Calculated properties

DFT-r2SCAN predicts that LaTaN2O (space group Fmmm) (ε_biax = -0.75% in the (001) plane) has an electron effective mass of 0.39 electron masses. r2SCAN+rVV10 predicts that KHCl2 (space group P2_1/m) has a volume of 25 Å³ per atom. DFT-HSE06 predicts that Al6SbAs5 (space group R3) has a density of 3.820 g/cm³, a mean distance to the nearest neighbour of 2.475 Å, a lattice constant a of 7.034 Å, a lattice constant c of 20.04 Å and a mean distance from the Sb site to its 4 nearest neighbours of 2.619 Å. r2SCAN+D3(BJ) gives C5H5N3O (space group P-1) a formation energy of -0.2 eV per atom. TM gives SrCu2GeSb2 (space group P-3m1) (-1% biaxial strain in the (0001) plane) a density of states within about 0.2 eV of the Fermi level of 0.121 states/eV per atom. vdW-DF3-opt1 predicts that Sr2Mg2ZnHg3Si4 (space group Cm) has a formation energy of -0.2 eV per atom. WC gives La3Fe2Sn7 (space group Cmmm) a magnetic moment of 0.2 μB per atom. MACE-MPA-0 (machine-learned potential) gives V4Nb3 (space group R-3m) (remark: doubtful: it relaxed to a cell whose proportions differ from the given one's by over 8%) a volume of 16 Å³ per atom. SCAN gives Sr2AgO2Br (space group R-3m) an onset of strong absorption (10 per μm) of 3.559 eV, a reflectance at 589 nm of 11.94 %, a refractive index at 589 nm of 2.056, an extinction coefficient at 589 nm of 0.000, a refractive index at 193 nm of 1.852 and an extinction coefficient at 193 nm of 0.398. DFT (LDA) predicts that GeSeTe (space group Immm) has a formation energy of 0.0 eV per atom. DFT-PBEsol gives Pt3Au (space group Pm-3m) a lattice constant a of 3.956 Å, a density of 20.99 g/cm³ and a mean distance to the nearest neighbour of 2.797 Å. r2SCAN+rVV10 predicts that NiTa2Cl12 (space group P-1) (-3.6% uniaxial strain parallel to [100]) has a lattice constant a of 5.799 Å, a lattice constant b of 6.474 Å, a lattice constant c of 10.71 Å, a density of 4.090 g/cm³, a mean distance to the nearest neighbour of 2.329 Å and a shortest distance from Ta to its first shell of neighbours of 2.259 Å. DFT-PBEsol predicts that Ta3Nb4 (space group I4/mmm) (remark: without LO-TO splitting) has a highest zone-center phonon of 208 cm⁻¹. PET-OMAD-S (machine-learned potential) predicts that YIr2Zn3 (space group P6/mmm) has a shear modulus (Hill average) of 56.65 GPa, a Young's modulus (Hill average) of 150.5 GPa, an elastic constant C11 of 197.0 GPa, an elastic constant C12 of 102.8 GPa, an elastic constant C13 of 114.3 GPa and an elastic constant C33 of 281.4 GPa. MACE-MPA-0 (machine-learned potential) predicts that Ni7AuAl4 (space group Pm) has a volume of 12 Å³ per atom. DFT-HSE06 predicts that Na2UF8 (space group I4/mmm) (ε_biax = +3.6% in the (001) plane) has a lattice constant a of 5.811 Å, a lattice constant c of 10.35 Å, a density of 4.146 g/cm³, a mean distance to the nearest neighbour of 2.174 Å, a shortest distance from F to its first shell of neighbours of 2.105 Å and a longest distance from F to its first shell of neighbours of 2.105 Å. Experimentally, unstrained Na2UF8 (I4/mmm) has a = 5.27, c = 11.2 Å (single crystal, X-ray diffraction).